r2SCAN meta-GGA predicts that the tetragonal neodymium arsenate (001) surface (space group I4₁/a, tetragonal) (slab thickness = 8.6 Å) has a magnetization M of 0.50 μB per atom.

PBEsol+SOC gives the orthorhombic VNiSi (010) surface (space group Pnma, orthorhombic) (slab thickness = 3.5 Å) a magnetization M of 0.31 μB per atom.